DFT results

Cs₄FP (Pmn2₁, #31), (1 0 0) slab, slab thickness = 8.5 Å; PBEsol (remark: doubtful); density of states N(E) averaged over approximately E_F ± 0.2 eV 0.429 states/eV per atom
L10 NiFe (P4/mmm), (110) surface, 7.0 Å film; PBEsol; magnetization M 1.7 μB per atom
zinc blende mercuric selenide (F4̄3m, #216), (1 1 0) slab, slab thickness = 10.9 Å; HSE06; IP 5.8 eV; vs lab value: HgSe (F-43m): ionisation energy = 5.8 eV (photoelectric threshold)
Cd₃SSe₂ (Imm2, #44), (0 1 0) slab, slab thickness = 12.7 Å; r2SCAN; IP 6.1 eV
Ge₅N₈Si (Pm, #6); PBE+D3(BJ); theoretical widest band gap in the vicinity of the Fermi level 2.584 eV; theoretical E_LUMO − E_HOMO 2.584 eV
MgCdZn4O6 (Cm); SevenNet-0 (machine-learned potential); Hill-averaged shear modulus G_H 35.66 GPa; VRH Young's modulus 97.52 GPa; largest normal-mode wavenumber at the simulation cell's Brillouin-zone center 542.9 cm-1; excess enthalpy over a mechanical mixture of Cmc21 MgZn₂O₃ and Cmc21 CdZn₂O₃ 8.655 meV atom⁻¹
AuInSb₂ (P3m1, #156); PBEsol; a-axis length 4.277 Å; unit cell dimension c 7.818 Å; theoretical density 7.443 g/cm3; average nearest-neighbour interatomic distance 2.694 Å; shortest interatomic distance d_min 2.649 Å
MgZnO2 (Cmmm), neutral Zn vacancy, 32-atom cell, from the pure elements; SevenNet-l3i5 (machine-learned potential); defect formation energy 5.7 eV
B35 iron germanide, neutral Ge interstitial (Geᵢ), 36-atom simulation cell, Ge-rich chemical potentials; PET-OMat-S (machine-learned potential); defect formation energy 1.5 eV
Ba2TiSnO6 (Pmm2), N substituting for O (site 5 of 5), 1 in 24; PBE; substitution energy E_sub 5.2 eV
Sc2O2Se (I4/mmm), neutral Sc vacancy, 45-atom cell; PBE (remark: doubtful); total magnetic moment per cell 0.138 Bohr magnetons; maximum site-projected spin moment 0.025 Bohr magnetons
In₂N₄ScY (Cm, #8), (0 1 0) slab, slab thickness = 8.3 Å; r2SCAN; electron affinity χ 3.7 eV